Simulation summary

amorphous ternary oxide containing indium and gallium in a mole ratio of 1 to 1, 13 O atoms (those within 4 Å of the defect) at interstitial H (charge -1; as H on metal; nearest metals Ga at 1.6 Å, Ga at 2.0 Å, Ga at 2.8 Å, In at 3.2 Å and In at 3.2 Å) | r2SCAN meta-GGA (remark: not checked against measurements; a learned potential made the glass; usually not the lowest form at this charge; without the cell's charged background, about 0.2 eV higher per unit of positive charge) | mean initial-state O 1s binding-energy shift (relative to the same atoms without the defect) -0.14 eV
oxygen vacancy in amorphous gallium–zinc oxide (Ga:Zn atomic ratio 1:5), 150-atom cell, configuration 2 | DD-PBE0 + transition-state theory with r2SCAN prefactors (remark: a learned potential made the glass; not checked against measurements) | activation energy of the defect's diffusivity (charge +2, 100 to 400 °C) 1.78 eV | log10 of the diffusivity's Arrhenius prefactor in cm²/s (charge +2, 100 to 400 °C) -0.9
amorphous In-Ga-Zn oxide (In:Ga:Zn = 3:1:1), O atom (neighbours Ga at 1.99 Å (which has 5 O), In at 2.11 Å (6 O), In at 2.15 Å (6 O), In at 2.24 Å (6 O)), defect-free, quenched sample 4, 1 eV broadening, energy scale calibrated to ZnO's measured peak | LAK with a full core hole on r2SCAN geometries (remark: not checked against measurements; a learned potential made the glass) | peak cross-section of the O K-edge absorption (1st of 2 peaks) 1.31 Mb | peak cross-section of the O K-edge absorption (2nd of 2 peaks) 0.84 Mb
hydroxylated monoclinic HfO2(-111), with 2.3 terminal OH and 2.3 bridging OH per nm², Hf atom (in C9H24HfN3; bonded to 3 N, and to 2 O of the surface) of the adsorbed product of the step O-H* + Hf(NEtMe)4 → O-Hf(NEtMe)3* + HNEtMe, coverage 0.76 per nm² | r2SCAN on r2SCAN+rVV10 geometries (remark: the product may have lower forms) | Bader charge of Hf (ground state) 2.42 e | Bader charge of Hf (with the core hole, counting its charge) 2.46 e | adsorbate's gain of Bader electrons with the core hole (which overstates the charge transfer) 0.36
amorphous InGaZnO4 with an areal OH density of 6.9 groups/nm², reaction O-BCl2* + H2O → O-BCl(OH)* + HCl (co-reactant's ligand exchange; following O-H* + BCl3 → O-BCl2* + HCl; the grafted B is bonded to one O and one OH of the surface), in-plane supercell area 1.16 nm² | HSE06-D3(BJ)//r2SCAN+rVV10 (remark: not checked against measurements; one patch of a glass that a learned potential made) | adsorption energy before reaction (negative if bound) -0.99 eV | reaction energy (from the separated reactants to the separated products) 0.09 eV | reaction energy (from the separated reactants to the separated products, at the best site found) -0.08 eV
CH2CHCHO* on Cu(111) | optB88-vdW//rev-vdW-DF2 (remark: the same calculation in rev-vdW-DF2 missed its lab check) | adsorption energy (negative if bound) -0.80 eV | formation energy (against CH4(g), H2O(g) and H2(g)) 3.68 eV
Ru(0001)-p(2×2)-O (θ = 1/4, hcp sites), surface Ru atom (bonded to H and 9 Ru; 1.2 Å below the adsorbate-free surface's top heavy atom; one of 2 alike) beside intact adsorbed SiMe3(NEt2), 0.99 nm⁻² coverage | r2SCAN+rVV10 | bond length Ru-H 2.03 Å | shortest bond length Ru-Ru 2.56 Å | longest bond length Ru-Ru 2.71 Å
gaseous GaFI2, name: fluorodiiodogallium | ωB97X-D3(BJ) | zero-point energy 0.098 eV
bare Ir(111) slab, C atom (bonded to 2 O and C) of intact adsorbed acetic acid, 0.98 nm⁻² coverage | PBEsol ΔSCF on r2SCAN+rVV10 geometries | core-level C 1s binding energy (from the Fermi level, calibrated to one measured line) 287.61 eV
CO on the mixed aluminum/scandium-terminated Al3Sc (111) surface | detailed balance with unit sticking on r2SCAN+rVV10//rev-vdW-DF2 (remark: the same calculation in rev-vdW-DF2 missed its lab check on binding energies; some starts fell apart, so it may be short-lived) | log10 of the desorption rate constant in s⁻¹ (200 °C) 3.7 | log10 of the desorption rate constant in s⁻¹ (300 °C) 5.7 | log10 of the desorption rate constant in s⁻¹ (400 °C) 7.0
SiF2CH3 adsorbed on (112)-oriented, Si-terminated tetragonal MoSi2 after prior adsorption of 14.5 F atoms/nm², slab cell with a surface area of 1.24 nm² | RPBE//rev-vdW-DF2 (remark: the same calculation in rev-vdW-DF2 missed its lab check on clean surfaces; the surface itself rearranges; the layer rearranges into a higher form than its reference, and a lower one may exist; an adsorbed state may be short-lived; the layer has a lower arrangement that the search missed; may include a further rebuilding of the surface) | formation energy (against CH4(g), SiH4(g), HF(g) and H2(g)) -0.65 eV | change in adsorption energy from the clean surface (positive if weaker) 1.82 eV
bare CoSi2(111), ending in a Si-Co-Si trilayer, N atom (bonded to 3 Si, and to Si of the surface) of intact adsorbed trisilylamine, coverage 0.91 per nm² | RPBE ΔSCF on r2SCAN+rVV10 geometries (remark: its lab check passed, but had no case like this; at best metastable, as a reacted form is lower) | core-level N 1s binding energy (from the Fermi level, calibrated to one measured line) 398.62 eV
Si(100)-(2×1), with one OH and one H on each dimer, and every OH on the same side of the row, then modified (OH replaced by Cl: 3.4 per nm²), recoil ejection of Cl from the surface, kick along the outward normal to the Cl atom, which has 1 Cl-Si bond to the surface and is outermost, 1.18 nm² cell at 0 K | r2SCAN molecular dynamics (remark: this method missed its lab check on differences between elements' cohesive energies; from the kinematics of one elastic head-on hit from behind, so not a sputtering threshold) | minimum He ion energy to give the threshold recoil 13.6 eV | minimum Ne ion energy to give the threshold recoil 5.38 eV | minimum Ar ion energy to give the threshold recoil 4.99 eV | minimum Kr ion energy to give the threshold recoil 5.95 eV | minimum Xe ion energy to give the threshold recoil 7.43 eV | minimum electron energy to give the threshold recoil 74.9 keV
conversion of adsorbed N2H4 and adsorbed chlorine into adsorbed NH2NH and adsorbed HCl on Hf/N-terminated HfN(100) | harmonic transition-state theory on rev-vdW-DF2 (remark: this method missed its lab check on barriers; the program warned about an electronic state; freeing the products takes more than this barrier; probably too high; only an estimate, as no saddle converged; a reactant or product has no intact minimum) | log10 of the forward rate constant in s⁻¹ (200 °C, per site at unit coverages) -2.2 | log10 of the forward rate constant in s⁻¹ (300 °C, per site at unit coverages) 0.7 | log10 of the forward rate constant in s⁻¹ (400 °C, per site at unit coverages) 2.8
hydroxylated monoclinic ZrO2(-111), with 4.5 bridging OH per nm², reaction [C4H11O3P]* + Ru(tmm)(CO)3 → [C4H11O3P]Ru(tmm)(CO)2* + CO (Ru(tmm)(CO)3 = tricarbonyl(trimethylenemethane)ruthenium) at a full inhibitor layer of butylphosphonic acid (bound by BuPO3H2 + OH* → PC4H10O3* + H2O; 4.5 per nm²), 1.33 nm² cell | ωB97M-V//r2SCAN+rVV10 (remark: not checked against measurements; an unconfirmed saddle; the reference layer relaxed to a lower form) | transition-state energy (relative to the separated reactants) 1.12 eV | activation barrier (from the adsorbed state) 1.82 eV
TiN(111), with a full layer of O in the places of the next N, and H on one O in three, B atom (bonded to 3 Cl, and to O of the surface) of intact adsorbed BCl3, coverage 1.08 per nm² | PBEsol ΔSCF on r2SCAN+rVV10 geometries (remark: not checked against measurements; an idealized termination) | core-level B 1s binding-energy shift (relative to B bonded to 3 Cl in gaseous BCl3, after adding the adsorbate-free surface's work function) -3.37 eV
rutile SnO2 (P42/mnm), Al on Sn's site next to a vacancy of O, charge +2, spin 1/2, about Cs symmetry, nucleus: O with 1 Al at 1.91 Å and 2 Sn at 2.12 to 2.13 Å, 2.63 Å from the atom with the most spin, mean of 2 alike | HSE06 hybrid DFT | principal ¹⁷O hyperfine value (smallest in size) -0.07 MHz | principal ¹⁷O hyperfine value (middle in size) -0.27 MHz | principal ¹⁷O hyperfine value (largest in size) -28.0 MHz | core-polarization part of the isotropic ¹⁷O hyperfine coupling 7.68 MHz
Si-site P at the (113) twin boundary in the C54 phase of TiSi2, most stable site, one solute atom per 0.72 nm², with a the shortest axis and c the longest | r2SCAN meta-GGA | shortest P-Ti distance from the solute 2.42 Å | shortest P-Si distance from the solute 2.43 Å | Bader charge of the P solute -1.48 e | Voronoi volume of the P solute 13.4 Å³
the aqueous reaction H2O + SiH(OH)2(SiH3) → Si(OH)3(SiH3) + H2, undissociated molecules at 1 mol/L in pure water, no explicit solvent | ωB97M-V/C-PCM//B3LYP-D4 (remark: checked against only a few measurements) | Gibbs energy of reaction at 25 °C -98.5 kJ/mol
neutral O atom interacting with a neutral Bi atom in vacuum, lowest electronic state found, head-on collision, vs. center-of-mass energy | scalar-relativistic LDA (remark: not checked against measurements; lacks spin-orbit coupling, which matters here) | distance of closest approach (at 1 eV) 1.480 Å | distance of closest approach (at 3 eV) 1.439 Å | distance of closest approach (at 10 eV) 1.339 Å | distance of closest approach (at 30 eV) 1.184 Å | distance of closest approach (at 100 eV) 0.955 Å
Ti in place of one Co atom 4.3 Å below the Co/Si-terminated CoSi(100) surface | r2SCAN+rVV10 on rescaled rev-vdW-DF2 geometries (remark: the same calculation in rev-vdW-DF2 missed its lab check on pure metals; the slab may have a lower magnetic state; the clean slab may be magnetic) | substitution energy (Ti taken from solid Ti, Co returned to ferromagnetic solid Co) 1.53 eV
gas-phase reaction TiEt3 → TiEt2 + Et | PBE0-D3(BJ) | bond dissociation enthalpy at 298 K 233.9 kJ/mol | reaction entropy at 298 K and 1 bar 159 J/(mol K)
gas-phase dissociative ionization e⁻ + GaMe(OtBu) → Ga(OtBu)⁺ + CH3 + 2 e⁻ | ωB97M-V//ωB97X-D3(BJ) (remark: not checked against measurements) | thermochemical threshold energy at 0 K 9.64 eV
Si–Ge bond oxidation in Si(GeH3)2(OH)-GeH3 (SiGe model cluster) by aqueous HO2⁻, 1 M etchant, +3 explicit H2O, multi-step oxidation | r2SCAN-D4/SMD//B3LYP-D4 (remark: this method missed its lab check) | Gibbs energy of the reactant complex relative to the separated reactants (25 °C) -21.1 kJ/mol | Gibbs energy of the first transition state relative to the separated reactants (Si-O forms, 25 °C) 21.2 kJ/mol | Gibbs energy of the intermediate relative to the separated reactants (adduct, 25 °C) -4.0 kJ/mol | Gibbs energy of the second transition state relative to the separated reactants (Ge-O forms, Si-Ge breaks, O-O breaks and H transfer, 25 °C) -17.7 kJ/mol | Gibbs energy of the product complex relative to the separated reactants (25 °C) -443.8 kJ/mol